First-principles data

formula	symmetry	functional	spin contribution to the Sc magnetic moment [μ_B]
Sc2Al	P63/mmc	r2SCAN0	0.33